First-principles data

1. Li2Si2O5 (space group Pbcn), temperature: 300: Boltzmann equation in r²SCAN isotropic average of the lattice thermal conductivity at 300 K at the r2SCAN level 8.41 W/m-K, smallest eigenvalue of the κL tensor at 300 K (r2SCAN-BTE) 7.15 W/m-K, κph anisotropy ratio (max/min, 300 K, r2SCAN-BTE) 1.44, average frequency-normalised phonon broadening at 300 K at the r2SCAN level 1.6 %, r2SCAN BTE coherent share of κ_lat at 300 K 8 %